First-principles data

formula, space group, method, remark, formation enthalpy [eV per atom]
AgInSTe, Cc, HSE06 hybrid DFT, -, -0.46
IrCoRhAl4, Amm2, HSE06 hybrid DFT, -, -0.82
WIr2Co, Ama2, AM05, doubtful: it includes the strain energy of another functional's geometry, -0.27
Sr2AgB2S6, C2/m, TM, -, -1.04
Ti3PdAl2, Cmmm, SevenNet-0 (machine-learned potential), -, -0.53
ordered Ba2CdAs0.5P1.5, Cm, PET-OMat-S (machine-learned potential), -, -0.84
Li4Ta7Nb5O32, P1, AM05, doubtful: it includes the strain energy of another functional's geometry, -2.69
YZrCoNiAl, Pmm2, r2SCAN meta-GGA, -, -0.40
ordered Ba0.5Ca0.5O10, I4/mmm, r2SCAN+D3(BJ), -, -0.28
IrGeSe, P2_1, r2SCAN meta-GGA, -, -0.46
Nb3WPt2Al6, R3m, MACE-MPA-0 (machine-learned potential), -, -0.55
Hg2SeTe, I-42m, DFT (PBEsol), -, -0.17